Calculated properties

harmonic transition-state theory on rev-vdW-DF2 gives the dissociation of Ir(cyclo[C(CHCH3)CHCHCHCH])(COD)* into Ir(COD)* and cyclo[C(CHCH3)CHCHCHCH]* on the Ir(211) surface (cod: 1,5-cyclooctadiene) (remark: this method missed its lab check on barriers; an adsorbate's ring lies on the surface, and has nearly left its metal) a log10 of the forward rate coefficient in s⁻¹ at 200 °C of 6.8, a log10 of the forward rate coefficient in s⁻¹ at 300 °C of 7.8 and a log10 of the forward rate coefficient in s⁻¹ at 400 °C of 8.6.
harmonic transition-state theory on RPBE//rev-vdW-DF2 gives the loss of one O atom from adsorbed CHCCHCCHO to the Rh(100) surface, leaving CHCCHCCH* and O* a log10 of the forward rate coefficient in s⁻¹ at 200 °C of 1.7, a log10 of the forward rate coefficient in s⁻¹ at 300 °C of 3.7, a log10 of the forward rate coefficient in s⁻¹ at 400 °C of 5.1 and a log10 of the reverse reaction rate per site in s⁻¹ at unit coverages and 300 °C of 4.8.
harmonic transition-state theory on r²SCAN+rVV10//rev-vdW-DF2 predicts that the reaction Ru(CH2CHCH2)2(cod)* → Ru(CH2CHCH2)(CH2CCH2)(cod)* + H* on Ru(0001) precovered with 7.5 CO per nm² (1.59 nm² cell, cod: 1,5-cyclooctadiene) (remark: the same calculation in rev-vdW-DF2 missed its lab check on clean surfaces' barriers; may be too fast, as any rise to the separated fragments isn't counted) has a log10 of the forward rate coefficient in s⁻¹ at 200 °C of 8.2, a log10 of the forward rate coefficient in s⁻¹ at 300 °C of 9.1 and a log10 of the forward rate coefficient in s⁻¹ at 400 °C of 9.7.
harmonic transition-state theory on r²SCAN+rVV10//rev-vdW-DF2 predicts that the reaction AlH3(N(CH3)3)* → AlH2(N(CH3)3)* + H* on Mo(110) precovered with 2.3 acac per nm² (1.75 nm² cell, acac: acetylacetonate) (remark: the same calculation in rev-vdW-DF2 missed its lab check on clean surfaces' barriers; it may split as it lands; the layer has a lower arrangement that the search missed; may be too fast, as any rise to the separated fragments isn't counted) has a log10 of the forward rate coefficient in s⁻¹ at 200 °C of 13.0, a log10 of the forward rate coefficient in s⁻¹ at 300 °C of 13.1 and a log10 of the forward rate coefficient in s⁻¹ at 400 °C of 13.1.
harmonic transition-state theory on r²SCAN+rVV10//rev-vdW-DF2 predicts that the reaction Al(CH3CH(CH2)CH3)3* → Al(CH3CH(CH2)CH3)2* + CH3CH(CH2)CH3* on Al/Ni-terminated NiAl(110) precovered with 1.8 CH3CH(CH2)CH3 per nm² (lateral cell area: 1.64 nm²) (remark: the same calculation in rev-vdW-DF2 missed its lab check on clean surfaces' barriers; an adsorbed state may be short-lived; may be too fast, as any rise to the separated fragments isn't counted) has a log10 of the forward rate coefficient in s⁻¹ at 200 °C of 12.0, a log10 of the forward rate coefficient in s⁻¹ at 300 °C of 12.1 and a log10 of the forward rate coefficient in s⁻¹ at 400 °C of 12.2.